Computed values

With DFT-HSE06, we obtain for La5Y3Bi4As2Te2 [Cm, No. 8] a calculated band gap of 0.0 eV.